monoclinic ZrO2 (P2_1/c), Sc–C complex (Sc_Zr–C_O), charge +1, spin 1, on the O site with 3 Zr at a mean 2.09 Å, about C1 symmetry, nucleus: Zr with 6 O at 2.04 to 2.33 Å and 1 C at 2.46 Å, 2.46 Å from the atom with the most spin; r2SCAN on HSE06 geometries (remark: the sign means little, as η is near 1); CQ(⁹¹Zr) -38.4 MHz